DFT results

Calculations on KIrS2 in P63/mmc with TPSS yield a mean electron effective mass of 0.43 electron masses.